DFT results

* Al5N2P2As in R3m, neutral nitrogen vacancy defect (site 1 of 2), 30-atom cell, chemical potentials of the pure elements: AM05 (remark: doubtful: it includes the strain energy of another functional's geometry) formation energy E_f 3.5 eV
* GaAs, (110) thin film, approx. thickness 10 Å, Sb instead of the outermost As: rev-vdW-DF2 EA 4.3 eV
* Mg4SiGe in P4/mmm: r2SCAN volume per atom 21 Å³ per atom
* ScAlO3 in R3c, neutral aluminum vacancy defect, supercell of 40 atoms: HSE06+D3(BJ) computed largest energy gap near the Fermi level 4.963 eV, computed electronic gap between occupied and empty levels 0.869 eV, total magnetic moment per cell 3 Bohr magnetons, highest spin magnetic moment among all atomic sites 0.539 Bohr magnetons
* CdMnCl4 in C2/m, sheet, 2 layers: LDA+U net magnetization 0.8 μ_B/atom
* Al2GaAs3 in P3m1, (11-20) facet, 8.0 Å thick film: PBE0@PBE valence band maximum below the vacuum level 6.0 eV
* Al3PSb2 in Imm2, (100) surface, 8.4 Å film: LAK computed VBM–CBM gap 1.3 eV
* zinc-blende SnC, (110) facet, hydrogen-terminated film, 5.3 Å thick: HSE06+D3(BJ) computed VBM–CBM gap 3.1 eV
* B2 MnZn in Pm-3m, substitutional gallium impurity at the zinc site, substitution level 1/16: PBE energy of substitution -0.1 eV
* WIrO4 in Cmmm, (100) facet, 9.8 Å thick film: PBEsol vacuum work function 5.5 eV
* Co3Si in P6_3/mmc, (0001) facet, 5.9 Å thick film: optB88-vdW electronic DOS in a window of about ±0.2 eV centered on the Fermi energy 1.730 states/eV per atom
* CoAu in P4/mmm, (110) facet, 3.9 Å thick film: r2SCAN (remark: doubtful: it includes the strain energy of another functional's geometry) surface energy 1.4 J/m²